Calculated properties

- Pd4Co4Si3Ge [I4mm]: PBEsol formation energy -0.54 eV per atom
- CrFe2Cu [I4/mmm]: MACE-MPA-0 (machine-learned potential) volume per atom 11.9 A^3/atom
- FeNi2Ga [P4/mmm]: PBEsol+DMFT highest long-lived on-site d-electron moment in the paramagnetic (PM) phase 2.107 Bohr magnetons, maximum instantaneous local moment of a d shell 2.446 Bohr magnetons
- chromium phosphorus tetrasulfide, 2D slab: r²SCAN E_vac − E_VBM 6.08 eV